Computed values

## K2Sn2Se5O (space group P1)
AK13 results
remark: doubtful
electron effective mass: 1.15 mₑ

## CaSb2Sr2 (space group Cmc2_1)
mBEEF results
electron effective mass: 0.39 mₑ

## Ge3N4O2Ti (space group P1)
r2SCAN+D3(BJ) results
remark: doubtful
electron effective mass: 3.70 mₑ

## BiS4Tl2Y (space group P2/m)
HLE16 results
remark: doubtful
electron effective mass: 0.36 mₑ

## As2Ga5P3 (space group Cm)
r²SCAN results
remark: doubtful
electron effective mass: 0.26 mₑ

## Ba2H8PdPt (space group C2/m)
SCAN+rVV10 results
electron effective mass: 0.35 mₑ

## BCd2Cl2CsO3 (space group R32)
MS1 results
electron effective mass: 0.55 mₑ

## BaCd2O5Sr2 (space group C2/m)
r²SCAN results
electron effective mass: 0.32 mₑ